La2IrPt [P-3m1] was studied in r2SCAN, where its calculated energy band gap equals 0.0 eV.
Within r2SCAN, Ir6Ga2B [Fm-3m] is found to have a ρ_calc of 17.58 g cm⁻³, a cohesive energy (E_coh) of 6.24 eV/atom and a DOS at the Fermi level of 0.57 per eV per atom.